Computed values

At the MACE-MPA-0+D3(BJ) (machine-learned potential) level, Y3NbO7 [Cmcm] shows a bulk modulus of 166 GPa.

At the DFT-LDA level, monoclinic Al₃GaAs₃Sb [Cm] shows a bulk modulus of 70 GPa.

According to r2SCAN meta-GGA, trigonal PbSbAsO₆ [P312] has a bulk modulus of 119 GPa.

At the DFT (PBEsol) level, AlIn2GaAs2Sb2 [Pmm2] shows a bulk modulus of 54 GPa.

At the DFT (PBEsol) level, trigonal Al₃CuAg [P3m1] shows a bulk modulus of 101 GPa.

At the MACE-MPA-0 (machine-learned potential) level, NiAg3Al6 [P-3m1] shows a bulk modulus of 86 GPa.

At the DFT (PBEsol) level, trigonal AlGa₂AsSb₂ [P3m1] shows a bulk modulus of 56 GPa.

According to MACE-MPA-0 (machine-learned potential), rhombohedral SnMg₂GeO₆ [R3] has a bulk modulus of 174 GPa.

At the PET-MAD-S 1.6 (machine-learned potential) level, Ta2NbSi6 [C222] shows a bulk modulus of 163 GPa.

According to PET-OMat-S (machine-learned potential), HfZrTiN3 [Imm2] has a bulk modulus of 248 GPa.

According to r2SCAN meta-GGA, La2YH6F3 [R-3m] has a bulk modulus of 62 GPa.

According to MACE-MPA-0 (machine-learned potential), rhombohedral Os₄GeSn₃ [R3] has a bulk modulus of 176 GPa.